Calculated properties

Formula  Symmetry  Case  Functional  Result
B2 titanium monoaluminide  -  -  LDA  DOS within ~0.2 eV of E_F 1.160 states/eV per atom; average band velocity magnitude at E_F 2.684 10⁵ m/s; total energy with respect to the P-6m2 structure -25.26 meV per atom
rhombohedral TlFeO3  R-3c  -3% biaxial strain in the (10-10) plane  PBE  DOS within ~0.2 eV of E_F 0.500 states/eV per atom; spin polarization near the Fermi level -46.86 %; highest spin magnetic moment among all atomic sites 2.624 μ_B; ΔE vs. the undeformed cell 16.02 meV per atom; average in-plane normal stress (+ tensile, − compressive) -7.493 GPa
trigonal platinum dibismuthide  P31m  -  PBE  DOS within ~0.2 eV of E_F 0.420 states/eV per atom
tetragonal CrZrHfN3  I4mm  -  PBE  DOS within ~0.2 eV of E_F 0.352 states/eV per atom; spin polarization near the Fermi level 6.21 %; highest spin magnetic moment among all atomic sites 2.368 μ_B
rhombohedral GaBAsSb  R3m  -  LDA  DOS within ~0.2 eV of E_F 0.328 states/eV per atom; average band velocity magnitude at E_F 9.555 10⁵ m/s
tetragonal ThPd2Si2  I4/mmm  +1.6% biaxial strain in the (001) plane  AM05  DOS within ~0.2 eV of E_F 0.434 states/eV per atom; ΔE vs. the undeformed cell 5.538 meV per atom; average in-plane normal stress (+ tensile, − compressive) 2.954 GPa
orthorhombic ZrTa2WC4  Cmmm  +1% biaxial strain in the (010) plane  PBE  DOS within ~0.2 eV of E_F 0.316 states/eV per atom; ΔE vs. the undeformed cell 5.079 meV per atom; average in-plane normal stress (+ tensile, − compressive) 7.393 GPa
body-centered cubic elemental gallium  Im-3m  -  PBEsol  DOS within ~0.2 eV of E_F 0.401 states/eV per atom; average band velocity magnitude at E_F 16.57 10⁵ m/s
AgNiAsCl  R3m  -  LDA  DOS within ~0.2 eV of E_F 0.619 states/eV per atom; average band velocity magnitude at E_F 3.262 10⁵ m/s
tetragonal SrMn2BiO6  I4mm  no spin  LDA  DOS within ~0.2 eV of E_F 1.144 states/eV per atom; total energy relative to the ferromagnetically initialized calculation 715.7 meV per Mn atom
Ta  Im-3m  -  PBE  DOS within ~0.2 eV of E_F 1.352 states/eV per atom; average band velocity magnitude at E_F 5.863 10⁵ m/s; total energy with respect to the P42/mnm structure 0.740 meV per atom
cubic NbAu7  Im-3m  on the lattice of FeAu7  PBEsol  DOS within ~0.2 eV of E_F 1.350 states/eV per atom